At the PBEsol level, Sn2Cu2Pd (P-6m2) (remark: without LO-TO splitting) shows a top optical phonon of 231 cm-1.
At the PET-OMAD-S (machine-learned potential) level, SnSi7C8 (F-43m) shows an energy of formation of -0.07 eV/atom.
According to PBEsol, Sn3Pb7 (C2/m) (on the lattice of In7Sn3) (remark: without LO-TO splitting) has a top optical phonon of 110 cm-1.
At the r2SCAN level, Li3AsSe3S (Cm) (on the lattice of Li3SbSe3S) (remark: without LO-TO splitting) shows a top optical phonon of 373 cm-1.
At the PBEsol+SOC level, AlNiMoNb (F-43m) shows a density of states within about 0.2 eV of the Fermi level of 0.642 states/eV per atom.
At the r2SCAN level, Pt4CuIr (I422) shows a resistivity times mean free path, ρλ (along c) of 7.908 10⁻¹⁶ Ω m².
At the r2SCAN level, CuBeF4 (P21/c) shows a lowest optical phonon at the zone centre (negative if imaginary) of -336.9 cm⁻¹.
At the SCAN+rVV10 level, TiSi3C4 (R3m) shows an energy of formation of -0.26 eV/atom.
According to PBEsol, BeBa2N2 (I4/mmm) (-1.5% uniaxial strain along [100]) (remark: doubtful) has a static permittivity of 42.6.
At the r2SCAN level, PbAgTeF (P4/nmm) (at 1.5 GPa) shows a lattice constant a of 4.245 Å, a lattice constant c of 9.810 Å, a density of 8.672 g/cm³, a mean distance to the nearest neighbour of 2.726 Å, a shortest distance from F to its first shell of neighbours of 2.559 Å and a longest distance from F to its first shell of neighbours of 2.559 Å.
According to BEEF-vdW, InScGd2O (P4/mmm) (remark: not the ground state) has a density of states within about 0.2 eV of the Fermi level of 1.087 states/eV per atom, a spin polarisation near the Fermi level of -33.72 % and a largest spin moment on one atom of 6.785 μB.
According to LDA, PbLi2GeS4 (I-42m) (-1.2% uniaxial strain along [001]) has a volume of 19.7 Å³/atom.